Computed values

Calculations on La2Ce4O11 (C2/m) with r2SCAN yield a volume of 15.0 Å³/atom.
Calculations on PbNbF7 (Pa-3) with r2SCAN yield a volume of 12.6 Å³/atom.